Computed values

When Bi on Se's site in Sc2GeSe4 (space group Fd-3m) is calculated with r2SCAN+rVV10, against HSE06's band edges, the defect's donor level, below the conduction-band bottom is 1.06 eV, the defect's acceptor level, above the valence-band top is 0.19 eV and the defect's deepest level, from the nearer band edge is 0.19 eV.
When K substituting for Pb (KPb) in β-PbO is calculated with r2SCAN+rVV10, against HSE06's band edges, the defect's donor level, below the conduction-band bottom is 2.46 eV, the defect's acceptor level, above the valence-band top is 0.52 eV, the defect's deepest level, from the nearer band edge is 0.52 eV, the peak of the defect's emission is 1.56 eV and the defect's classical barrier to capture is 0.70 eV.
When Cs on Ba's site in Ba3SnO4 (space group Pmn21) is calculated with r2SCAN, against HSE06's band edges, the defect's donor level, below the conduction-band bottom is 2.16 eV, the defect's acceptor level, above the valence-band top is 0.86 eV and the defect's deepest level, from the nearer band edge is 0.86 eV.
We ran a hydrogen-like model (on r2SCAN+rVV10's band mass) on interstitial Zn in Hg3CdTe4 (space group P-43m) (remark: a hydrogen-like estimate) and found that its defect's donor level, below the conduction-band bottom is 0.00 eV and its defect's deepest level, from the nearer band edge is 0.01 eV.
When Tl substituting for Zn (TlZn) in zincite (ZnO) is calculated with r2SCAN, against HSE06's band edges, the defect's donor level, below the conduction-band bottom is 0.50 eV and the defect's deepest level, from the nearer band edge is 0.50 eV.
When interstitial Be in SrMg2O3 (space group Immm) is calculated with r2SCAN, against HSE06's band edges, the defect's donor level, below the conduction-band bottom is 0.27 eV and the defect's deepest level, from the nearer band edge is 0.61 eV.
When interstitial P in CuAu-ordered InGaSb2 (space group P-4m2) is calculated with a hydrogen-like model (on r2SCAN+rVV10's band mass) (remark: a hydrogen-like estimate), the defect's donor level, below the conduction-band bottom is 0.00 eV and the defect's deepest level, from the nearer band edge is 0.00 eV.
When Bi substituting for Si (BiSi) in Be2Si2As3P (space group C2) is calculated with r2SCAN, against HSE06's band edges, the defect's donor level, below the conduction-band bottom is 0.57 eV, the defect's acceptor level, above the valence-band top is 1.50 eV, the defect's deepest level, from the nearer band edge is 0.57 eV, the peak of the defect's emission is 0.89 eV and the defect's classical barrier to capture is 1.39 eV.
We ran r2SCAN, against HSE06's band edges on the K interstitial (K_i) in orthorhombic Y2W3O12 and found that its defect's donor level, below the conduction-band bottom is 1.47 eV and its defect's deepest level, from the nearer band edge is 1.47 eV.
We ran r2SCAN, against HSE06's band edges on the Al interstitial (Al_i) in Mg2Ge2As3P (space group C2) and found that its defect's donor level, below the conduction-band bottom is 0.98 eV, its defect's acceptor level, above the valence-band top is 1.55 eV and its defect's deepest level, from the nearer band edge is 0.79 eV.
We ran r2SCAN, against HSE06's band edges on the O interstitial (O_i) in orthorhombic AgInS2 and found that its defect's donor level, below the conduction-band bottom is 1.17 eV, its defect's acceptor level, above the valence-band top is 1.41 eV and its defect's deepest level, from the nearer band edge is 0.43 eV.
We ran r2SCAN+rVV10, against HSE06's band edges on Ti on Sr's site in Sr4Bi2O (space group I4mm) and found that its defect's donor level, below the conduction-band bottom is 0.28 eV and its defect's deepest level, from the nearer band edge is 0.28 eV.
We ran r2SCAN, against HSE06's band edges on the Li interstitial (Li_i) in Ag2(ClO4)(SCN) (space group C2/c) and found that its defect's donor level, below the conduction-band bottom is 1.91 eV, its defect's acceptor level, above the valence-band top is 2.14 eV and its defect's deepest level, from the nearer band edge is 1.91 eV.
We ran r2SCAN, against HSE06's band edges on Ru substituting for Bi (RuBi) in Bi2O2S (space group Pnnm) and found that its defect's donor level, below the conduction-band bottom is 0.48 eV and its defect's deepest level, from the nearer band edge is 0.51 eV.
We ran r2SCAN+rVV10, against HSE06's band edges on the As interstitial (As_i) in TeSe (space group P1) and found that its defect's donor level, below the conduction-band bottom is 0.62 eV, its defect's acceptor level, above the valence-band top is 0.39 eV and its defect's deepest level, from the nearer band edge is 0.39 eV.
We ran r2SCAN, against HSE06's band edges on Bi substituting for Se (BiSe) in CdZn4Se4S (space group Imm2) and found that its defect's donor level, below the conduction-band bottom is 1.59 eV, its defect's acceptor level, above the valence-band top is 1.26 eV and its defect's deepest level, from the nearer band edge is 1.04 eV.
When Ge substituting for Mo (GeMo) in β′-MoO3 (space group P21/c) is calculated with r2SCAN, against HSE06's band edges, the defect's donor level, below the conduction-band bottom is 1.13 eV, the defect's acceptor level, above the valence-band top is 1.69 eV and the defect's deepest level, from the nearer band edge is 1.13 eV.
When Mn on Ga's site in CuBe2GaS4 (space group I-42m) is calculated with r2SCAN, against HSE06's band edges, the defect's donor level, below the conduction-band bottom is 2.82 eV, the defect's acceptor level, above the valence-band top is 1.10 eV and the defect's deepest level, from the nearer band edge is 1.10 eV.
We ran r2SCAN, against HSE06's band edges on Cr substituting for In (CrIn) in Cu2ZnIn2S5 (space group Cm) and found that its defect's donor level, below the conduction-band bottom is 0.95 eV, its defect's acceptor level, above the valence-band top is 0.78 eV, its defect's deepest level, from the nearer band edge is 0.38 eV, its peak of the defect's emission is 0.63 eV and its defect's classical barrier to capture is 0.66 eV.
We ran r2SCAN, against HSE06's band edges on Mo on Ta's site in Li2TaNbO6 (space group R3) and found that its defect's donor level, below the conduction-band bottom is 1.44 eV, its defect's acceptor level, above the valence-band top is 3.82 eV, its defect's deepest level, from the nearer band edge is 1.44 eV, its peak of the defect's emission is 2.65 eV and its defect's classical barrier to capture is 1.75 eV.
When the Cu interstitial (Cu_i) in AgGaTeSe (space group I212121) is calculated with r2SCAN+rVV10, against HSE06's band edges, the defect's donor level, below the conduction-band bottom is 0.02 eV, the defect's acceptor level, above the valence-band top is 1.30 eV and the defect's deepest level, from the nearer band edge is 0.02 eV.
When the Cl interstitial (Cl_i) in Sb2Te3 (space group C2/m) is calculated with r2SCAN+rVV10, against HSE06's band edges, the defect's donor level, below the conduction-band bottom is 0.42 eV, the defect's acceptor level, above the valence-band top is 0.10 eV and the defect's deepest level, from the nearer band edge is 0.10 eV.
We ran r2SCAN+rVV10, against HSE06's band edges on the P interstitial (P_i) in Sn3WO6 (space group C2/c) and found that its defect's donor level, below the conduction-band bottom is 0.83 eV, its defect's acceptor level, above the valence-band top is 1.82 eV and its defect's deepest level, from the nearer band edge is 1.14 eV.
We ran r2SCAN, against HSE06's band edges on the Ni interstitial (Ni_i) in Mg2SeS (space group P-4m2) and found that its defect's donor level, below the conduction-band bottom is 1.47 eV and its defect's deepest level, from the nearer band edge is 1.47 eV.
When Au on Ge's site in beta-GeS2 (space group P21/c) is calculated with r2SCAN+rVV10, against HSE06's band edges, the defect's donor level, below the conduction-band bottom is 2.69 eV, the defect's acceptor level, above the valence-band top is 1.53 eV and the defect's deepest level, from the nearer band edge is 1.53 eV.
We ran r2SCAN, against HSE06's band edges on the Ni interstitial (Ni_i) in InGa7As8 (space group F-43m) and found that its defect's donor level, below the conduction-band bottom is 0.74 eV and its defect's deepest level, from the nearer band edge is 0.31 eV.
When the Li interstitial (Li_i) in Zn2TiO4 (space group P4322) is calculated with r2SCAN, against HSE06's band edges, the defect's donor level, below the conduction-band bottom is 0.51 eV and the defect's deepest level, from the nearer band edge is 0.51 eV.
We ran r2SCAN, against HSE06's band edges on Sb substituting for Se (SbSe) in Sc2Se3 (space group Fddd) and found that its defect's donor level, below the conduction-band bottom is 0.97 eV, its defect's acceptor level, above the valence-band top is 0.73 eV and its defect's deepest level, from the nearer band edge is 0.73 eV.
We ran r2SCAN, against HSE06's band edges on As on Si's site in alpha-quartz SiO2 (space group P3221) and found that its defect's donor level, below the conduction-band bottom is 3.57 eV, its defect's acceptor level, above the valence-band top is 4.51 eV and its defect's deepest level, from the nearer band edge is 3.57 eV.
When the C interstitial (C_i) in monoclinic perovskite BiScO3 is calculated with r2SCAN, against HSE06's band edges, the defect's donor level, below the conduction-band bottom is 1.07 eV and the defect's deepest level, from the nearer band edge is 1.22 eV.
We ran r2SCAN, against HSE06's band edges on Au on Si's site in Zn2SiO4 (space group Pbca) and found that its defect's donor level, below the conduction-band bottom is 2.58 eV, its defect's acceptor level, above the valence-band top is 2.45 eV and its defect's deepest level, from the nearer band edge is 2.20 eV.
We ran r2SCAN, against HSE06's band edges on V on Sc's site in Bi3ScS6 (space group R-3) and found that its defect's donor level, below the conduction-band bottom is 1.63 eV, its defect's acceptor level, above the valence-band top is 1.63 eV and its defect's deepest level, from the nearer band edge is 0.81 eV.